Calculated properties

[rev-vdW-DF2] Ti(CH3CH(CH2)CH3)I3(ad) → TiI3(ad) + CH3CH(CH2)CH3(ad) on Al3Ti(110) (Al-terminated) (remark: the program warned about an electronic state): Ti-C separation at the saddle point for the dissociating bond = 3.02 angstrom, absolute value of the transition-state imaginary frequency, frozen slab = 53 cm⁻¹, total net Bader charge of the adsorbed species in the TS geometry = -1.50 e, ZPE correction to E_a,fwd = -0.01 eV
[rev-vdW-DF2] reaction TiCpCl* → TiCl* + (Cp)* on Si-terminated C54-TiSi2(111) (remark: the saddle is mainly another motion than the bond's breaking): Ti-C separation at the saddle point for the dissociating bond = 2.34 angstrom, absolute value of the transition-state imaginary frequency, frozen slab = 50 cm⁻¹, total net Bader charge of the adsorbed species in the TS geometry = 0.25 e, ZPE correction to E_a,fwd = -0.07 eV
[rev-vdW-DF2] Ti(CH3)(NH)Cl3(ads) → Ti(NH)Cl3(ads) + CH3(ads) on mixed-terminated (N/Ti) TiN(100): Ti-C separation at the saddle point for the dissociating bond = 3.70 angstrom, absolute value of the transition-state imaginary frequency, frozen slab = 135 cm⁻¹, total net Bader charge of the adsorbed species in the TS geometry = -1.37 e, ZPE correction to E_a,fwd = 0.00 eV
[rev-vdW-DF2] the reaction Ti(CH3)2Cl2* → Ti(CH3)Cl2* + CH3* on Al-terminated γ-TiAl(110): Ti-C separation at the saddle point for the dissociating bond = 3.63 angstrom, absolute value of the transition-state imaginary frequency, frozen slab = 75 cm⁻¹, total net Bader charge of the adsorbed species in the TS geometry = -1.89 e, ZPE correction to E_a,fwd = -0.06 eV